Simulation summary

[PBEsol] Ti2Rh [I4/mmm], Sb substituting for Ti, 5.56% Sb: electronic density of states near the Fermi level (within about 0.4 eV) = 0.659 states/eV per atom
[r²SCAN] Zr6IrSb2 [P-62m], As_Sb, x_As = 8.33%: electronic density of states near the Fermi level (within about 0.4 eV) = 0.749 states/eV per atom
[HSE06] K2NaInAs2 [C2/c], neutral In_K, 24-atom simulation cell: calculated widest DOS gap near the Fermi level EF = 1.387 eV, calculated E_gap (HOMO-LUMO) = 1.387 eV
[HISS] (010) Sr2Bi2O2S3 surface [C2/m], 7.9 Å thick layer: calculated band gap = 3.18 eV